First-principles data

Sr2CdI6 (space group P-31m), at 1.5 GPa | PET-OMat-S+D3(BJ) (machine-learned potential) | V/N: 38 Å^3/atom